Calculated properties

Calculations on Ir3SrO6 (space group #12) with HSE06 (remark: the magnetic order is undecided) yield a largest atomic magnetic moment of 0.19 Bohr magnetons, a μ0M of 0.08 T and an E(lowest non-FM order) − E(FM) of 0.0 meV per magnetic atom.

Calculations on Co3Ni2Pt (space group P-1) with r2SCAN yield an atomic volume of 12 Å^3/atom.

Calculations on Ti10O19 (space group #12) with r2SCAN yield a rigidity modulus of 60 GPa and an elastic modulus of 155 GPa.

Calculations on W3ZrN6 (space group #193) with r2SCAN yield a rigidity modulus of 139 GPa and an elastic modulus of 349 GPa.

Calculations on AlAu3ReSi (space group #11) with r2SCAN yield a formation energy per atom of -0.3 eV atom⁻¹.

Calculations on Sr2AgB2O6 (space group #12) with r2SCAN yield a rigidity modulus of 29 GPa and an elastic modulus of 77 GPa.

Calculations on the Al2O3(100) surface (space group #15) with PBEsol yield a surface energy per unit area of 1.5 J m-2. When Al2O3 (phase not stated) is measured, the mean surface energy is 0.905 J/m² (face).

With r2SCAN, we obtain for the (150) surface of Y2AlN (space group Cmcm) a surface energy per unit area of 1.1 J m-2.

With r2SCAN, we obtain for HfGe (space group #194) a formation energy per atom of -0.6 eV atom⁻¹.

Calculations on Mo3Pb2O8 (space group #160) with HSE06 yield a calculated VBM–CBM gap of 2.2 eV.

Calculations on CsIn2SbSe2 (space group P-4m2) with r²SCAN+rVV10 yield a bulk modulus of 32 GPa.

With r2SCAN, we obtain for Sc10C3O8 (space group R-3m) a net spin moment of 0.0 μB per atom.